DFT results

When wurtzite GaN with Sr on 12.5% of the cation sites and Sn on 12.5% of the cation sites (stress-free, one quasi-random Ga36Sr6Sn6N48 cell, uniform polarization reversal through the layered hexagonal structure) is calculated with LDA (remark: not checked against measurements), the switching barrier is 370.0 meV per formula unit, the energy of the reversed state relative to the start, with the dopants left in place is -6.2 meV per formula unit and the spontaneous polarization (half the charge switched along c) is 122.9 μC/cm².
When layered La-doped Pca2₁ HfO2, La on 12.5% of cation sites filling adjacent cation planes ⊥ b in turn, with compensating vacancies on 3.12% of O sites (uniform P → −P switching, polar ↔ spacer layer conversion, unstressed Hf28La4O62 cell) is calculated with HSE06 on r²SCAN+rVV10 geometries (remark: not checked against measurements; the band's highest image may be no saddle; may be too low, as this method's own top may lie elsewhere), the switching barrier is 33.3 meV per formula unit.